Simulation summary

amorphous Ga-Zn oxide (Ga:Zn = 1:5), Zn atom (bonded to 4 O; 3.64 Å from the defect) at an O vacancy holding two H (charge 0; as two H on metals; the missing O was bonded to 1 Ga and 3 Zn; nearest metals Ga at 1.8 Å, Zn at 2.0 Å, Zn at 2.7 Å, Zn at 2.8 Å and Zn at 3.1 Å) by r2SCAN meta-GGA (remark: such values missed their lab check; a learned potential made the glass) → ⁶⁷Zn NMR quadrupolar coupling parameter C_Q 33.2 MHz, EFG asymmetry parameter η 0.13
amorphous oxide of Ga and Zn in the atomic ratio 1:2, Zn atom (bonded to 4 O; 3.37 Å from the defect) at an O vacancy (charge 0; the missing O was bonded to 1 Ga and 2 Zn; nearest metals Zn at 1.3 Å, Ga at 1.6 Å, Zn at 2.2 Å, Zn at 3.4 Å and Ga at 3.4 Å) by LAK on r2SCAN geometries (remark: such values missed their lab check; a learned potential made the glass) → ⁶⁷Zn NMR quadrupolar coupling parameter C_Q -14.2 MHz
amorphous oxide of In and Zn in the atomic ratio 1:5, Zn atom (bonded to 4 O; 3.25 Å from the defect) at an O vacancy with one H 2.6 Å away (charge +1; as H on metal; the missing O was bonded to 1 In and 3 Zn; the metals nearest to the vacant site are Zn at 2.4 Å, Zn at 2.6 Å, Zn at 2.7 Å, In at 2.9 Å and Zn at 3.1 Å) by LAK on r2SCAN geometries (remark: such values missed their lab check; a learned potential made the glass; includes a lasting rearrangement of the glass) → ⁶⁷Zn NMR quadrupolar coupling parameter C_Q 26.7 MHz